MACE-MPA-0 (machine-learned potential) predicts that MgZrPt<sub>4</sub>Ga<sub>2</sub> (space group Amm2, orthorhombic) has an energy of formation of -0.8 eV/atom.
rev-vdW-DF2 predicts that Li4Ga4Se7Te (space group P3m1) has a volume of 23 Å³/atom.